Computed values

* potassium tantalum arsenide (KTaAs2) [#122]: r2SCAN volume 33.7 Å^3/atom
* Ag3TaSe2Te2 [Cmm2]: r2SCAN volume 31.7 Å^3/atom